Compound	Symmetry	Functional	C33 [GPa]	C44 [GPa]	Poisson's ratio (Hill)	Estimated Vickers hardness (empirical correlation) [GPa]	Longitudinal wave velocity of the polycrystalline aggregate [km/s]	Speed of sound (shear waves, polycrystal) [km/s]
Ga2B2As3Sb	#156	PBEsol	189.2	36.07	0.301	5.566	4.835	2.578